Ba<sub>2</sub>Ca<sub>3</sub>Pt<sub>4</sub> [P2<sub>1</sub>/c] by DFT (r2SCAN) => N_5d(E<sub>F</sub>) of Ba in states/(eV·Ba atom) 0.42, N_3d(E<sub>F</sub>) of Ca in states/(eV·Ca atom) 0.24, N_5d(E<sub>F</sub>) of Pt in states/(eV·Pt atom) 0.091
La<sub>5</sub>SnGe<sub>2</sub> [I4/mcm] by DFT (r2SCAN) => N_5d(E<sub>F</sub>) of La in states/(eV·La atom) 1.07, N_4f(E<sub>F</sub>) of La in states/(eV·La atom) 0.088, N_5s(E<sub>F</sub>) of Sn in states/(eV·Sn atom) 0.011, N_5p(E<sub>F</sub>) of Sn in states/(eV·Sn atom) 0.13, N_4s(E<sub>F</sub>) of Ge in states/(eV·Ge atom) 0.015, N_4p(E<sub>F</sub>) of Ge in states/(eV·Ge atom) 0.23
Pt<sub>8</sub>Zn<sub>2</sub>As [P4/mmm] by DFT (r2SCAN) => N_5d(E<sub>F</sub>) of Pt in states/(eV·Pt atom) 0.85, N_3d(E<sub>F</sub>) of Zn in states/(eV·Zn atom) 0.014, N_4s(E<sub>F</sub>) of As in states/(eV·As atom) 0.028, N_4p(E<sub>F</sub>) of As in states/(eV·As atom) 0.27
MgPd<sub>3</sub>Sn<sub>3</sub> [R-3] by DFT (r2SCAN) => N_4d(E<sub>F</sub>) of Pd in states/(eV·Pd atom) 0.15, N_5s(E<sub>F</sub>) of Sn in states/(eV·Sn atom) 0.046, N_5p(E<sub>F</sub>) of Sn in states/(eV·Sn atom) 0.32
CaLaPd<sub>2</sub>P<sub>2</sub> [P-3m1] by DFT (r2SCAN) => N_3d(E<sub>F</sub>) of Ca in states/(eV·Ca atom) 0.10, N_5d(E<sub>F</sub>) of La in states/(eV·La atom) 0.19, N_4f(E<sub>F</sub>) of La in states/(eV·La atom) 0.040, N_4d(E<sub>F</sub>) of Pd in states/(eV·Pd atom) 0.19, N_3p(E<sub>F</sub>) of P in states/(eV·P atom) 0.25
ScCo<sub>6</sub>Ga<sub>5</sub> [Cmmm] by DFT (r2SCAN) => N_3d(E<sub>F</sub>) of Sc in states/(eV·Sc atom) 0.13, N_3d(E<sub>F</sub>) of Co in states/(eV·Co atom) 0.42, N_4s(E<sub>F</sub>) of Ga in states/(eV·Ga atom) 0.013, N_4p(E<sub>F</sub>) of Ga in states/(eV·Ga atom) 0.11
Cs2In2Cl5 [Imma] by r2SCAN+rVV10 => N_5s(E<sub>F</sub>) of In in states/(eV·In atom) 0.21, N_5p(E<sub>F</sub>) of In in states/(eV·In atom) 0.057, N_3p(E<sub>F</sub>) of Cl in states/(eV·Cl atom) 0.048
NiMn2O6 [P-31m] by r2SCAN+U => N_3d(E<sub>F</sub>) of Ni in states/(eV·Ni atom) 0.12, N_3d(E<sub>F</sub>) of Mn in states/(eV·Mn atom) 0.13, N_2p(E<sub>F</sub>) of O in states/(eV·O atom) 0.32
AgPd2AuO4 [P2/m] by DFT (r2SCAN) => N_4d(E<sub>F</sub>) of Ag in states/(eV·Ag atom) 0.034, N_4d(E<sub>F</sub>) of Pd in states/(eV·Pd atom) 0.083, N_5d(E<sub>F</sub>) of Au in states/(eV·Au atom) 0.11, N_2p(E<sub>F</sub>) of O in states/(eV·O atom) 0.043
Mg<sub>2</sub>Pd<sub>3</sub>Cu<sub>2</sub> [C2/m] by DFT (r2SCAN) => N_4d(E<sub>F</sub>) of Pd in states/(eV·Pd atom) 0.23, N_3d(E<sub>F</sub>) of Cu in states/(eV·Cu atom) 0.11
Mg<sub>4</sub>RhPdGe<sub>2</sub> [P-6m2] by DFT (r2SCAN) => N_4d(E<sub>F</sub>) of Rh in states/(eV·Rh atom) 0.25, N_4d(E<sub>F</sub>) of Pd in states/(eV·Pd atom) 0.10, N_4s(E<sub>F</sub>) of Ge in states/(eV·Ge atom) 0.035, N_4p(E<sub>F</sub>) of Ge in states/(eV·Ge atom) 0.28
La<sub>4</sub>Pt<sub>2</sub>In [Pbam] by DFT (r2SCAN) => N_5d(E<sub>F</sub>) of La in states/(eV·La atom) 0.74, N_4f(E<sub>F</sub>) of La in states/(eV·La atom) 0.080, N_5d(E<sub>F</sub>) of Pt in states/(eV·Pt atom) 0.14, N_5s(E<sub>F</sub>) of In in states/(eV·In atom) 0.035, N_5p(E<sub>F</sub>) of In in states/(eV·In atom) 0.40